Calculations on polar o-phase (Pca21) Hf0.5Zr0.5O2 containing uncompensated O vacancies at a site concentration of 3.12% (zero stress, single Hf16Zr16O62 SQS, lowest-energy unconstrained switching path found, 32 f.u. reversed) with r2SCAN+rVV10 yield an average volume per cation in the transition-state structure of 33.01 Å^3 and a theoretical band-gap energy (at the transition state) of 1.94 eV.